{"formula": "orthorhombic Mn4CdLi2N4", "sg": "Pmm2", "xc": "r2SCAN", "heat of formation [eV per atom]": -0.4}
{"formula": "triclinic Fe2Mn5Cd2S10", "sg": "P1", "xc": "r2SCAN+rVV10", "density ρ [g/cm^3]": 3.74, "cohesive energy of the solid [eV per atom]": 4.05}
{"formula": "Fe8N7", "sg": "R-3m", "xc": "r2SCAN", "density ρ [g/cm^3]": 5.48, "formation energy with respect to competing phases [meV atom⁻¹]": 139, "cohesive energy of the solid [eV per atom]": 4.73, "DOS(E_F) [per eV per atom]": 0.32}
{"formula": "orthorhombic CoLiO2", "sg": "Cccm", "xc": "r2SCAN+U", "magnetic moment [μB per atom]": 0.0}